Crystal & Symmetry & System & Method & Remark & Result \\
\hline
HfTa2C3 & P-3m1 & P substituting for C (site 2 of 3), 5.56% P & GGA-PBEsol & - & density of states within about 0.4 eV of the Fermi energy 0.282 states/eV per atom \\
magnesium zinc oxide MgZn$_5$O$_6$ & R3 & V$_{\mathrm{O}}^{×}$ (site 1 of 4), relative to the pure elements, supercell of 24 atoms & GGA-PBE & - & E$_{form}$ 4.19 eV \\
ZnBi & Pbca & (001) surface, 12.3 Å film & r²SCAN & - & vacuum work function 4.16 eV \\
Au$_5$CuSn$_6$ intermetallic & C2/m & - & PBE+D3 & - & density of states within about 0.4 eV of the Fermi energy 0.388 states/eV per atom \\
ordered InP$_{0.4}$As$_{0.6}$ & R3m & (11$\bar{2}$0) surface plane, 4.3 Å slab & r²SCAN & doubtful: it includes the strain energy of another functional's geometry & surface energy 0.50 J/m² \\
CsGeBr$_2$Cl & Cm & - & PET-OMat-S (machine-learned potential) & - & average volume per atom 37.2 Å3/atom \\
TaBaSbO$_6$ & P312 & (11$\bar{2}$0) surface plane, 8.1 Å slab & HSE06@PBE & - & calculated direct gap E$_g$,dir 4.178 eV \\
hafnium cobalt silicide HfCoSi & F$\bar{4}$3m & - & PET-OMat-S (machine-learned potential) & - & average volume per atom 16.1 Å3/atom \\
TiTaAl6 & Cmmm & Mo substituting for Ta, 1 in 4 & r²SCAN & - & density of states within about 0.4 eV of the Fermi energy 0.282 states/eV per atom \\
iron boride Fe$_2$B & I4/mcm & (101) surface plane, 6.4 Å slab & GGA-PBEsol & - & nearest-neighbor distance averaged over all atoms 2.049 Å; film thickness t from the outermost nuclear positions 5.218 Å; shortest nearest-neighbor distance 1.964 Å \\
GaInNSb & R3m & (11$\bar{2}$0) surface plane, 3.9 Å slab & GGA-PBEsol & - & ionization potential 5.11 eV \\
molybdenum ruthenium nitride MoRuN$_2$ & P6$_3$/mmc & (11$\bar{2}$0) surface plane, 5.7 Å slab & optB88-vdW & doubtful: it includes the strain energy of another functional's geometry & surface energy 2.13 J/m² \\
Sr$_2$OS & R$\bar{3}$m & (11$\bar{2}$0) surface plane, 7.9 Å slab & DFT-LDA & - & surface energy 0.95 J/m² \\
ordered Cd$_{0.5}$Mg$_{0.5}$S$_{0.75}$Se$_{0.25}$ & Pmm2 & Bi$_{\mathrm{Mg}}$ (next to 4 S), 25% Bi substitution & GGA-PBEsol & doubtful & net spin magnetisation per cell 0.357 μB; largest atomic spin magnetic moment 0.083 μB \\
TiSiC$_2$ & Cm & P$_{\mathrm{C}}$ (site 8 of 8), substitution level 1/24 & DFT-LDA & - & net spin magnetisation per cell 0.929 μB; largest atomic spin magnetic moment 0.184 μB \\
SnGe & Pmna & (100) surface, 6.4 Å film, hydrogen-capped & r²SCAN & - & nucleus-to-nucleus film thickness excluding hydrogen atoms 4.468 Å; smallest separation between two non-hydrogen atoms 2.451 Å \\
CoPd intermetallic & R$\bar{3}$m & (11$\bar{2}$0) surface plane, 9.2 Å slab & DFT-LDA & doubtful & spin polarisation near the Fermi level -74.07 % \\
Mg$_2$Zn intermetallic & C2/c & (110) surface plane, 8.6 Å slab & WC & - & vacuum work function 3.55 eV \\
potassium mercury oxide K$_2$HgO$_2$ & I4/mmm & (100) surface plane, 3.9 Å slab & revPBE+D3(BJ) & - & ionization potential 2.57 eV \\
C49 ZrSi$_2$ & - & (001) surface plane, 9.2 Å slab & r²SCAN & doubtful: it includes the strain energy of another functional's geometry & surface energy 1.58 J/m² \\
lanthanum yttrium oxide LaYO$_3$ & C2/m & - & MACE-MPA-0+D3(BJ) (machine-learned potential) & - & ΔH$_f$ -3.69 eV per atom \\
ordered In$_{0.5}$Ga$_{0.5}$As$_{0.5}$Sb$_{0.5}$ & P3m1 & Pb$_{\mathrm{Ga}}$, substitution level 1/9 & TPSS & - & density of states within about 0.4 eV of the Fermi energy 0.172 states/eV per atom \\
Al$_6$SbP$_2$As$_3$ & P31m & (10$\bar{1}$0) surface plane, 18.1 Å slab & LAK & - & CBM depth below vacuum 3.58 eV \\
cobalt selenide CoSe & P$\bar{3}$m1 & Fe$_{\mathrm{Co}}$, substitution level 1/18 & GGA-PBE & doubtful & density of states within about 0.4 eV of the Fermi energy 0.915 states/eV per atom \\